Computed values

LDA on r2SCAN+rVV10 geometries predicts that a freestanding (011)-oriented Hf0.5Zr0.5O2 thin film 5 cation layers thick, cut from the ferroelectric orthorhombic Pca2_1 phase (polar axis along c, alternating Hf and Zr planes, clean surfaces) (remark: not checked against measurements; includes the effect of the field from its faces' net charge; it may have no barrier to the lower form; only metastable) has an excess energy per surface area (mean of both faces, relative to the crystal) of 1.896 J/m² and an energy relative to the bulk monoclinic (P21/c) phase of 930.2 meV per cation.

r2SCAN+rVV10 predicts that the reaction [C5H7O2]* + Mo(C6H6)2 → [C5H7O2]Mo(C6H6)* + C6H6 at a full inhibitor layer of acetylacetone (enol) (bound by Hacac → C5H7O2* + ½ H2; 3.4 per nm²), less one molecule per cell, on bare TiN(100) slab (supercell area of 1.78 nm²) has a Bader charge of the reacting O atom at the transition state of -1.23 e and a Bader charge of the reacting Mo atom at the transition state of 1.26 e.

r2SCAN+rVV10 gives sphalerite-type Al0.75Sc0.25N with Ga occupying 50% of the cation sublattice (fully relaxed, single Ga24Sc12Al12N48 SQS) a mean Bader charge of Ga of 1.62 e, a mean Bader charge of Sc of 1.88 e, a mean Bader charge of Al of 2.49 e and a mean Bader charge of N of -1.90 e.

DFT-r2SCAN predicts that an O vacancy with added H near the interface of amorphous Al2O3 on amorphous InGaZnO4 (2.4 Å into the amorphous InGaZnO4 from interface 1) (remark: one site in one model; the passivant doesn't stay bonded at the defect; this method missed its lab check) has a O-H bond length (charge state +3) of 1.007 Å, a harmonic O-H stretch wavenumber (charge state +3) of 2899 cm-1 and a harmonic O-D stretch wavenumber (charge state +3) of 2111 cm-1.